First-principles data

According to GGA-PBEsol, NbMnSi [P$\bar{6}$2m] has a mass per unit volume of 7.20 g/cm3, an energy relative to competing phases of 7 meV/atom and an electronic density of states at the Fermi level N(E$_{F}$) of 0.58 per eV per atom.
At the r2SCAN+rVV10 level, Fe4SnSe3S2 [I4/mmm] shows a mass per unit volume of 5.04 g/cm3, an energy relative to competing phases of 70 meV/atom, a cohesive energy of 4.13 eV/atom and an electronic density of states at the Fermi level N(E$_{F}$) of 0.27 per eV per atom.
At the r2SCAN meta-GGA level, Ru$_{4}$B [P6$_{3}$/mmc] shows a mass per unit volume of 11.19 g/cm3, an energy relative to competing phases of 236 meV/atom, a cohesive energy of 6.18 eV/atom and an electronic density of states at the Fermi level N(E$_{F}$) of 0.72 per eV per atom.
According to r2SCAN+rVV10, Pd$_{2}$SnS$_{12}$ [P1] has a mass per unit volume of 3.37 g/cm3, an energy relative to competing phases of 49 meV/atom and a cohesive energy of 3.48 eV/atom.
At the GGA-PBEsol level, Mn$_{2}$GaN [P6$_{3}$/mmc] shows a mass per unit volume of 7.55 g/cm3 and an energy relative to competing phases of 52 meV/atom.
According to r2SCAN meta-GGA, YGe$_{3}$N$_{5}$ [Pna2$_{1}$] has a mass per unit volume of 5.48 g/cm3, an energy relative to competing phases of 233 meV/atom and a cohesive energy of 4.74 eV/atom.
According to r2SCAN+rVV10, Hf2PNS [R-3m] has a mass per unit volume of 8.24 g/cm3, an energy relative to competing phases of 60 meV/atom, a cohesive energy of 6.66 eV/atom and an electronic density of states at the Fermi level N(E$_{F}$) of 0.03 per eV per atom.
According to r2SCAN+U, Cu5NiSc6O13 [P-6m2] has a mass per unit volume of 4.57 g/cm3 and an electronic density of states at the Fermi level N(E$_{F}$) of 0.047 per eV per atom.
At the r2SCAN meta-GGA level, In$_{3}$SbS$_{4}$ [Pnma] shows a mass per unit volume of 4.92 g/cm3, an energy relative to competing phases of 26 meV/atom and a cohesive energy of 3.34 eV/atom.
According to r2SCAN meta-GGA, Ba$_{3}$ScRhBi$_{4}$ [P$\bar{4}$m2] has a mass per unit volume of 7.22 g/cm3, an energy relative to competing phases of 183 meV/atom, a cohesive energy of 3.56 eV/atom and an electronic density of states at the Fermi level N(E$_{F}$) of 0.76 per eV per atom.
According to r2SCAN meta-GGA, SrCo$_{2}$NbN$_{3}$ [Cmmm] has a mass per unit volume of 5.34 g/cm3, an energy relative to competing phases of 51 meV/atom, a cohesive energy of 5.29 eV/atom and an electronic density of states at the Fermi level N(E$_{F}$) of 0.34 per eV per atom.
At the r2SCAN meta-GGA level, Tl2MoO6 [C2/c] shows a mass per unit volume of 8.39 g/cm3, an energy relative to competing phases of 9 meV/atom and a cohesive energy of 4.33 eV/atom.